Simulation summary

Calculations on the deposition of W(s) from WCl$_5$(g) and 5/4 CH$_3$OH(g), releasing 5/4 CO(g) and 5 HCl(g) with CCSD(T) with measured sublimation enthalpies yield a heat of reaction at 298 K (ΔH) of 1.05 eV.